Calculated properties

## NpVF6 (Fm-3m)
r2SCAN+U results
mean electron mass: 48.00 electron masses